r2SCAN+D3(BJ) run on ScTaP2Cl2 (#187) finished: DOS near E_F (about ±0.2 eV) = 0.554 states/eV per atom
r2SCAN+rVV10 run on WTiCSi (#160) finished: DOS near E_F (about ±0.2 eV) = 0.692 states/eV per atom, average Fermi velocity = 3.887 10⁵ m/s
vdW-DF-C09 run on Hf2ZrMoN4 (#156), (0001)-plane biaxial strain: +2% finished: DOS near E_F (about ±0.2 eV) = 0.352 states/eV per atom
r2SCAN run on BeHg2SiC2 (#187) finished: DOS near E_F (about ±0.2 eV) = 0.326 states/eV per atom
PBE run on TiTaO4 (#119), +3% strain along [100], no Poisson relaxation finished: DOS near E_F (about ±0.2 eV) = 0.610 states/eV per atom, DOS spin polarization near E_F = 86.91 %, largest on-site spin moment = 0.672 Bohr magnetons, strain energy per atom = 7.651 meV/atom, uniaxial stress (+ tensile, − compressive) = 7.568 GPa
LDA run on tetragonal SnO, (001)-plane biaxial strain: -1.2% finished: DOS near E_F (about ±0.2 eV) = 0.056 states/eV per atom
r2SCAN run on LaGa2 (P6/mmm), on the lattice of SrGa2 finished: DOS near E_F (about ±0.2 eV) = 0.504 states/eV per atom, average Fermi velocity = 5.141 10⁵ m/s
vdW-DF-cx run on BaSrNb2O6 (#225) finished: DOS near E_F (about ±0.2 eV) = 0.251 states/eV per atom, Hill-averaged shear modulus G_H = 97.19 GPa, Hill-averaged Young's modulus = 248.3 GPa, elastic constant C11 = 365.9 GPa, elastic constant C12 = 95.55 GPa, elastic constant C44 = 77.75 GPa
r2SCAN+D4 run on InB2N2P (#156) finished: DOS near E_F (about ±0.2 eV) = 0.122 states/eV per atom
LDA run on ReSSe, atomically thin sheet finished: DOS near E_F (about ±0.2 eV) = 0.259 states/eV per atom
r2SCAN run on MnPtTe2 (P-3m1) finished: DOS near E_F (about ±0.2 eV) = 0.510 states/eV per atom, average Fermi velocity = 6.180 10⁵ m/s, DOS spin polarization near E_F = -6.88 %, largest on-site spin moment = 4.105 Bohr magnetons
r2SCAN run on Pt2Ni2GeSi3 (#99) finished: DOS near E_F (about ±0.2 eV) = 0.257 states/eV per atom
LDA run on AgGaSn (#107), (001)-plane biaxial strain: +2% finished: DOS near E_F (about ±0.2 eV) = 0.405 states/eV per atom
PBE+rVV10L run on B2 TiRu (#221) finished: DOS near E_F (about ±0.2 eV) = 0.256 states/eV per atom, average Fermi velocity = 7.135 10⁵ m/s
PBE run on ZrMoN2 (#187), (0001)-plane biaxial strain: +0.5% finished: DOS near E_F (about ±0.2 eV) = 0.434 states/eV per atom, average Fermi velocity = 4.411 10⁵ m/s, strain energy per atom = 1.165 meV/atom, avg. in-plane stress (+ = tension) = 2.460 GPa
BLYP run on Mo2GaC MAX phase finished: DOS near E_F (about ±0.2 eV) = 0.560 states/eV per atom